## α-cristobalite SiO₂(101) slab bearing 4.9 single silanols (≡Si-OH) per square nanometer of surface, band of the Hf-Cl stretch of Cl bonded to Hf (one mode per cell) at the reacting site after the step O-HfCl3* + H → O-HfCl2* + HCl (earlier: HfCl4 binds at O-H and loses Cl as HCl), cell area 1.6 nm²
r2SCAN+rVV10 results
remark: such values missed their lab check in r2SCAN+rVV10; the product may have lower forms; less sure, as it couples to atoms that were held
harmonic frequency: 324 cm-1
harmonic frequency ω of the deuterated analog (D for H): 323 cm-1

## hydroxylated (001) face of monoclinic-phase HfO₂ with bridge-bonded OH at an areal density of 7.6 nm⁻², band of the Mo-Cl stretch of Cl bonded to Mo (one mode per cell) at the reacting site before the step O-H* + O-MoO2Cl* → (O)2MoO2* + HCl (earlier: MoO2Cl2 binds at O-H and loses Cl as HCl), cell area 1.1 nm²
rev-vdW-DF2 results
remark: such values missed their lab check in r2SCAN+rVV10; less sure, as it couples to atoms that were held
harmonic frequency: 312 cm-1

## (0001) surface of β-Si₃N₄ bearing 6.0 NH₂ and 6.0 NH per square nanometer, band of the wag of NH2 bonded to Hf and Si (mixed with the rock of NH2 bonded to Si; the 3rd highest in wavenumber of 4 such; one mode per cell) at the reacting site after the step N-H* + HfBr4 → N-HfBr3* + HBr, cell area 1.5 nm²
r2SCAN+rVV10 results
remark: such values missed their lab check in r2SCAN+rVV10; the product may have lower forms
harmonic frequency: 898 cm-1

## Si(100)-(2×1):H,OH (one of each per dimer, OH at the same end of every dimer in a row), band of the Si-O stretch of O bonded to Hf and Si (mixed with the symmetric Hf-O stretch of O bonded to Hf and Si; the higher in wavenumber of 2 such; one mode per cell) at the reacting site after the step O-H* + O-HfCl3* → (O)2HfCl2* + HCl (earlier: HfCl4 binds at O-H and loses Cl as HCl), cell area 1.2 nm²
DFT (PBEsol) results
remark: the product may have lower forms
harmonic frequency: 922 cm-1